{"compound": "amorphous Ga-Zn oxide (Ga:Zn = 5:1)", "system": "Ga atom (bonded to 4 O at 1.84 to 1.90 Å) (the lower in coupling of 2 such), defect-free, quenched sample 7", "method": "LAK on r2SCAN geometries", "remark": "such values missed their lab check; a learned potential made the glass; the sign means little, as η is near 1", "C_Q(⁷¹Ga) [MHz]": 14.7}